Computed values

PBEsol predicts that RuCoAl<sub>2</sub> (P4/mmm) has a unit cell dimension a of 2.913 angstrom, a cell parameter along the c axis of 5.792 angstrom, a mass per unit volume of 7.228 g/cc, a mean nearest-neighbour distance of 2.505 angstrom and a minimum atomic pair distance r<sub>min</sub> of 2.492 angstrom.
LDA gives an atomically thin sheet of indium(II) sulfide (P6<sub>3</sub>/mmc) (1L) a CBM depth below vacuum of 4.76 eV.
LDA gives an atomically thin sheet of GeSb<sub>2</sub>SeTe<sub>3</sub> (R3m) (1L) (remark: doubtful) a CBM depth below vacuum of 4.42 eV.
PW91 gives an indium monobismuthide(001) slab (P4/nmm) (9.7 Å thick film) (remark: doubtful: it includes the strain energy of another functional's geometry) a surface energy per unit area of 0.15 J/m2.
PBEsol gives the (001) facet of karrooite (magnesium dititanate) (10.1 Å thick film) an ionization energy of 6.18 eV.
HSE06@PBE gives an ordered Ge<sub>0.75</sub>Si<sub>0.25</sub>(10-10) slab (P6<sub>3</sub>mc) (d<sub>slab</sub> = 10.4 Å, hydrogen termination) an ionization energy of 4.78 eV.
PBEsol gives ZrSiC<sub>2</sub> (R3m) a harmonic mean of the directional hole effective masses of 0.785 mₑ.
r2SCAN predicts that Nb<sub>3</sub>WO<sub>8</sub> (C2/m) has a ΔE<sub>f</sub> of -2.55 eV per atom.
r2SCAN predicts that In substituting for Si (site 2 of 2) in GeSi5N8 (I-4) (1 in 10) has a calculated largest gap near E<sub>F</sub> of 2.993 eV and a calculated E<sub>gap</sub> (HOMO-LUMO) of 0.000 eV.
PBEsol+U predicts that a rutile manganous fluoride(001) slab (P4<sub>2</sub>/mnm) (6.6 Å thick film) (remark: not the ground state) has a surface energy per unit area of 0.80 J/m2.
PBE gives the (110) surface of ZrHfN2 (P4/mmm) (4.5 Å film) (remark: doubtful: it includes the strain energy of another functional's geometry) a surface energy per unit area of 1.49 J/m2.
MS2 predicts that Zr<sub>5</sub>AlSn<sub>3</sub> (P6<sub>3</sub>/mcm) (remark: doubtful: it includes the strain energy of another functional's geometry) has a ΔE<sub>f</sub> of -0.71 eV per atom.
r2SCAN predicts that N substituting for C (site 1 of 2) in Zr5Al2C3 (C2/m) (1 in 9) has a substitutional energy of -1.95 eV.
HSEsol gives an ordered Mg<sub>0.5</sub>Zn<sub>0.5</sub>Te(11-20) slab (R3m) (6.6 Å thick film) an ionization energy of 6.01 eV.
TPSS predicts that C substituting for N (site 2 of 3) in Ti5NbN6 (P-3m1) (16.7% C) has a near-Fermi-level density of states (DOS, window half-width ≈ 0.4 eV) of 0.387 states/eV per atom.
PBEsol predicts that the (100) surface of PtNiAl2 (I4/mmm) (4.1 Å film) has a surface energy per unit area of 1.66 J/m2.